| Formula | Space group | Functional | Calculated least direct gap [eV] |
|---|---|---|---|
| ZnGeP$_2$S$_6$ | R3, no. 146 | hybrid DFT (HSE06) | 3.13 |